AMSET without the carriers' screening of phonons (r2SCAN's bands fitted to HSE06's, with spin-orbit coupling) gives AgAuSb2Te2 (Cc) (temperature: 300, bands: hse06, carriers: holes, doping: 19) a rate at which polar phonons scatter holes in the pure crystal at 300 K of 6.9 per ps and a Seebeck coefficient with 10¹⁹ holes per cm³ at 300 K by AMSET of 318 μV/K.
DFT-r2SCAN gives LiTaN2 (R-3m, No. 166) (temperature: 300, carriers: holes, doping: 19) a rate at which polar phonons scatter holes in the pure crystal at 300 K of 23.4 per ps, a holes' deformation potential of 2.7 eV and an electronic permittivity, as AMSET was given it of 8.6.
AMSET without the carriers' screening of phonons (r2SCAN's bands fitted to HSE06's, with spin-orbit coupling) gives AuSbTe (C2/c, No. 15) (temperature: 300, bands: hse06, carriers: holes, doping: 19) a rate at which polar phonons scatter holes in the pure crystal at 300 K of 4.8 per ps and a Seebeck coefficient with 10¹⁹ holes per cm³ at 300 K by AMSET of 354 μV/K.